Computed values

r2SCAN run on Zn6RhLa2 (P-3m1, trigonal) finished: field gradient Vzz (Zn) = -4.22 ×10²¹ V/m², field gradient's asymmetry (Zn) = 0.11, quadrupole coupling size (Zn) = 12.5 MHz, highest NQR line (Zn) = 3.73 MHz
r2SCAN+rVV10 run on IrPbAg2Cl8 (P2/m, monoclinic) finished: mean Bader basin volume (Ag) = 19.0 Å³, mean Bader basin volume (Pb) = 23.7 Å³, mean Bader basin volume (Ir) = 14.3 Å³, mean Bader basin volume (Cl) = 26.6 Å³
r2SCAN+rVV10 run on Rb3CmP2S8 (P2_1, monoclinic) finished: electrons per atom (filled shells, S 3p) = 4.7, band centre from the valence band top (filled shells, S 3p) = -2.27 eV
r2SCAN run on Nb5Ti5As6 (Amm2, orthorhombic) finished: nearest neighbours (Ti–As) = 2.52 Å, nearest neighbours (Ti–Ti) = 2.56 Å, nearest neighbours (Nb–As) = 2.58 Å
r2SCAN run on YAuSi (Immm) finished: interband ε2 (0.5 eV) = 33, interband ε2 (0.75 eV) = 25, interband ε2 (1 eV) = 23, interband ε2 (1.25 eV) = 23, interband ε2 (1.5 eV) = 22, interband ε2 (2 eV) = 19
r2SCAN run on Au2PdCa8 (C2/m, monoclinic) finished: colour CIELAB (L*) = 86, colour CIELAB (a*) = -1, colour CIELAB (b*) = 5, colour CIELAB (C*) = 6
HSE06 run on Er2LaRb3Te6 (C2/m, monoclinic) (remark: 4f levels left out) finished: calculated band gap = 2.07 eV
r2SCAN run on K2H2S (I4/mmm) finished: calculated band gap = 3.92 eV